Ge3C4 in #12 / r2SCAN / volume per atom: 11 Å3/atom
BaSr2Ti3O9 in #164, (0001) biaxial strain, ε = +1.6% / PBEsol / volume per atom: 12 Å3/atom
ScICl in #1, (001) biaxial strain, ε = -0.75% / r²SCAN+D3(BJ) / volume per atom: 29 Å3/atom
FeTiAs in #189 / TM (remark: doubtful) / volume per atom: 14 Å3/atom
LaCrC2 in #38, 4 GPa / PET-OMat-S (machine-learned potential) / volume per atom: 14 Å3/atom
Ti3MoSi4 in #47, (001) biaxial strain, ε = -1.5% / SOGGA / volume per atom: 14 Å3/atom
W2In2C in #194 / PBEsol / volume per atom: 16 Å3/atom
TiCo in #221 / EAM (force field) (remark: not the ground state) / volume per atom: 14 Å3/atom
MoRh5 in Cmmm / r2SCAN / volume per atom: 14 Å3/atom
GdPdSn2 in #129 / r2SCAN / volume per atom: 24 Å3/atom
CdGa4P4Se in #160 / PET-MAD-S 1.6 (machine-learned potential) / volume per atom: 22 Å3/atom
Rh5GaP in #123 / PBEsol / volume per atom: 14 Å3/atom